Calculations on H interstitial near the o-Hf0.5Zr0.5O2(100)/a-Al2O3 interface (depth 6.5 Å in o-Hf0.5Zr0.5O2 (from interface 1), 1 O neighbours at q = +1, 1 Hf + 1 Zr neighbours at q = -1) with r²SCAN (remark: one site in one model; a metastable level in HSE06; the H stays a proton, with its electrons on the stack's own atoms; its depth differs with its charge; the same calculation in HSE06 missed its lab check) yield an E_t − E_V (0/-1, o-Hf0.5Zr0.5O2) of 1.94 eV.